When tetragonal intermetallic YbGdCu4 (space group I-4m2) is calculated with TM (remark: doubtful: it includes the strain energy of another functional's geometry), the E_mix (ref. YbCu2 and GdCu2, both Fd-3m) is -6.875 meV per atom.